Computed values

individual Nb atom on the (111) surface of Al | r²SCAN+rVV10 (remark: functionals disagree on its spin) | energy change for site exchange with a surface atom: -2.696 eV
individual Ir atom on the (110) surface of Ag | r²SCAN+rVV10 (remark: the adatom is metastable, as it's lower once it enters or rearranges the surface; functionals disagree on its spin) | energy change for site exchange with a surface atom: -0.692 eV